InGaZnO4 [P2/m], substitutional tungsten impurity at the gallium site, Ga and Zn ordered in rows, charge +2, spin 1/2, about Cs symmetry, nucleus: W with 5 O at 1.84 to 2.11 Å, part of the defect and with the most spin; PBEsol on HSE06 geometries (remark: transition-metal guests' couplings missed their lab check; sensitive to the k-mesh; the orbital term is left out, and may be large; the isotropic part lacks core polarization); anisotropic ¹⁸³W hyperfine coupling constant b (A∥ = a + 2b) -25.7 MHz